DFT results

Formula & Space group & Case & Functional & Remark & Theoretical energy band gap [eV] \\
\hline
Hf5Os4Co & P4/mmm & -3% biaxial strain in the (001) plane & HSE06 & - & 0.00 \\
Ta2Ni2GeSi & Pmc21 & - & HSE06 & - & 0.00 \\
Y3ZnGa2 intermetallic & I4/mmm, tetragonal & biaxially strained by +3% in the (001) plane, cell otherwise fixed & r²SCAN & - & 0.00 \\
AlWN3 & Pmc21 & - & AM05 & - & 1.10 \\
HgSnSeTe & P63mc, hexagonal & - & LDA & - & 0.24 \\
C18H10Cl2O2Se2 & P-1 & at 2 GPa & DD-RSH-CAM & - & 2.41 \\
BaRhSO6 & P312, trigonal & +2.25% shear deformation between [0001] and [11-20] & HSE06 & doubtful: the cells may differ in a second way, such as a distortion that only some of them made, so their differences needn't come from the stated change & 1.54 \\
MnFe5PtCo intermetallic & Amm2, orthorhombic & 5 GPa & TASK & - & 0.00 \\